Y2RhSi2 (C2/m); r²SCAN; ⟨V_Bader⟩(Y) 16.1 Å3; ⟨V_Bader⟩(Rh) 21.6 Å3; ⟨V_Bader⟩(Si) 22.2 Å3
La4CoPd (C2/c); r²SCAN; ⟨V_Bader⟩(La) 30.3 Å3; ⟨V_Bader⟩(Co) 26.6 Å3; ⟨V_Bader⟩(Pd) 33.9 Å3
K3Ag3Nb2S8 (C2/c); r²SCAN+rVV10; ⟨V_Bader⟩(K) 22.1 Å3; ⟨V_Bader⟩(Ag) 22.4 Å3; ⟨V_Bader⟩(Nb) 13.6 Å3; ⟨V_Bader⟩(S) 32.8 Å3
PrGa6 (P4/nbm); r²SCAN; ⟨V_Bader⟩(Pr) 21.7 Å3; ⟨V_Bader⟩(Ga) 19.6 Å3
Mg5Ag4 (I4/mmm); r²SCAN; ⟨V_Bader⟩(Mg) 9.5 Å3; ⟨V_Bader⟩(Ag) 30.0 Å3
HfFe6Zn6 (Immm); r²SCAN; ⟨V_Bader⟩(Hf) 15.2 Å3; ⟨V_Bader⟩(Fe) 12.9 Å3; ⟨V_Bader⟩(Zn) 13.9 Å3
La4ZnAl (C2/m); r²SCAN; ⟨V_Bader⟩(La) 30.7 Å3; ⟨V_Bader⟩(Zn) 28.9 Å3; ⟨V_Bader⟩(Al) 33.0 Å3
CsK2CrF6 (P2_1/c); r²SCAN+U; ⟨V_Bader⟩(Cs) 35.6 Å3; ⟨V_Bader⟩(K) 19.6 Å3; ⟨V_Bader⟩(Cr) 7.5 Å3; ⟨V_Bader⟩(F) 16.2 Å3
BaScIn (P4/nmm); r²SCAN; ⟨V_Bader⟩(Ba) 34.5 Å3; ⟨V_Bader⟩(Sc) 15.8 Å3; ⟨V_Bader⟩(In) 55.0 Å3
RbCu2ICl2 (P2_1/m); r²SCAN+rVV10; ⟨V_Bader⟩(Rb) 27.2 Å3; ⟨V_Bader⟩(Cu) 13.2 Å3; ⟨V_Bader⟩(I) 41.7 Å3; ⟨V_Bader⟩(Cl) 29.5 Å3
Cs2TlCu2Cl6 (C2/m); r²SCAN+U+rVV10; ⟨V_Bader⟩(Cs) 39.5 Å3; ⟨V_Bader⟩(Tl) 24.0 Å3; ⟨V_Bader⟩(Cu) 14.8 Å3; ⟨V_Bader⟩(Cl) 31.9 Å3
Sm(IO3)3·2H2O (P-1); r²SCAN+rVV10; ⟨V_Bader⟩(Sm) 14.9 Å3; ⟨V_Bader⟩(H) 1.8 Å3; ⟨V_Bader⟩(I) 16.1 Å3; ⟨V_Bader⟩(O) 15.2 Å3
MgZrIrPt (I-4m2); r²SCAN; ⟨V_Bader⟩(Mg) 5.2 Å3; ⟨V_Bader⟩(Zr) 12.4 Å3; ⟨V_Bader⟩(Ir) 24.8 Å3; ⟨V_Bader⟩(Pt) 24.2 Å3
C14H14CdN2O5 (P-1); r²SCAN+rVV10; ⟨V_Bader⟩(N) 14.0 Å3; ⟨V_Bader⟩(H) 5.5 Å3; ⟨V_Bader⟩(Cd) 15.9 Å3; ⟨V_Bader⟩(C) 9.2 Å3; ⟨V_Bader⟩(O) 16.7 Å3
AgPbBiCl6 (P-31c); r²SCAN+rVV10; ⟨V_Bader⟩(Ag) 19.1 Å3; ⟨V_Bader⟩(Pb) 24.5 Å3; ⟨V_Bader⟩(Bi) 20.2 Å3; ⟨V_Bader⟩(Cl) 31.9 Å3
AgCr4SnSe8 (F-43m); r²SCAN; ⟨V_Bader⟩(Ag) 23.5 Å3; ⟨V_Bader⟩(Cr) 11.1 Å3; ⟨V_Bader⟩(Sn) 24.9 Å3; ⟨V_Bader⟩(Se) 28.3 Å3